Simulation summary

crystal; space group; functional; remark; mixing energy relative to LiMoO2 and LiCrO2 in the R-3m structure [meV atom⁻¹]
Li3CrMo2O6; C2/m; LAK; "not the ground state; doubtful: it includes the strain energy of another functional's geometry"; 28.83